We ran r2SCAN molecular dynamics on the recoil ejection of HfF from the surface of m-HfO2(-111) surface, modified from bare by replacing O with 2 F (0.8 nm⁻²) (outward-normal kick to the whole HfF group incl. shared ligands, 6 Hf-O and 2 F-Hf bonds to the surface, Hf 1.59 Å below the highest atom, 1.31 nm² cell, 0 K) (remark: not checked against measurements; it probably comes clear as an ion, and the cost of making it neutral is counted; may be off, as the trajectory didn't conserve energy well) and found that its outward kinetic energy left to the HfFO2 once it has escaped (estimated after a recoil of 22.75 eV) is 0.64 eV.